Calculated properties

[DFT-PBEsol] perovskite (BaTiO3)_8 containing 5 substitutional Ca at Ba positions, one quasi-random cell, stress-free, space group Pmm2 (remark: not checked against measurements): minimum Γ-point optical phonon wavenumber (40-atom cell, without LO/TO splitting) = 51 1/cm, highest Γ-point optical phonon frequency (40-atom cell, without LO-TO splitting) = 811 1/cm
[DFT-PBEsol] SrTiO3 (perovskite), (111) film clamped to the lattice of CaRuO3, space group P-1 (remark: not checked against measurements): minimum Γ-point optical phonon wavenumber (20-atom cell, without LO/TO splitting) = 45 1/cm, highest Γ-point optical phonon frequency (20-atom cell, without LO-TO splitting) = 846 1/cm
[DFT-PBEsol] TiO2 (rutile phase, 8-f.u. supercell, 5 Ti replaced with Hf), one quasi-random cell, stress-free, space group Imm2 (remark: not checked against measurements): minimum Γ-point optical phonon wavenumber (24-atom cell, without LO/TO splitting) = 58 1/cm, highest Γ-point optical phonon frequency (24-atom cell, without LO-TO splitting) = 808 1/cm
[DFT-PBEsol] TiO2 (rutile phase, 8-f.u. supercell, 3 Ti replaced with Ge), one quasi-random cell, stress-free, space group C2/m (remark: not checked against measurements): minimum Γ-point optical phonon wavenumber (24-atom cell, without LO/TO splitting) = 84 1/cm, highest Γ-point optical phonon frequency (24-atom cell, without LO-TO splitting) = 806 1/cm
[DFT-PBEsol] Al-substituted anatase TiO2 with 4 Al on the Ti sublattice and 2 vacancies on the O sublattice per 16 f.u., lowest arrangement found, stress-free, space group P-1 (remark: not checked against measurements; a lower form of the anatase cell exists): minimum Γ-point optical phonon wavenumber (46-atom cell, without LO/TO splitting) = 81 1/cm, highest Γ-point optical phonon frequency (46-atom cell, without LO-TO splitting) = 949 1/cm
[DFT-PBEsol] SrTiO3 (perovskite), (110) film at -1% biaxial strain, space group Cm (remark: not checked against measurements; its symmetry isn't settled): minimum Γ-point optical phonon wavenumber (20-atom cell, without LO/TO splitting) = 25 1/cm, highest Γ-point optical phonon frequency (20-atom cell, without LO-TO splitting) = 831 1/cm
[DFT-PBEsol] SrTiO3 (perovskite, 8 f.u. cell, 1 Y in place of Sr, 1 Al in place of Ti), one quasi-random cell, stress-free, space group P1 (remark: not checked against measurements): minimum Γ-point optical phonon wavenumber (40-atom cell, without LO/TO splitting) = 71 1/cm, highest Γ-point optical phonon frequency (40-atom cell, without LO-TO splitting) = 810 1/cm
[DFT-PBEsol] perovskite SrTiO3 with 1 Hf for Ti in 4 formula units, (110) film at +2% biaxial strain, space group P1 (remark: not checked against measurements; for one orientation of the dopants): minimum Γ-point optical phonon wavenumber (20-atom cell, without LO/TO splitting) = 38 1/cm, highest Γ-point optical phonon frequency (20-atom cell, without LO-TO splitting) = 804 1/cm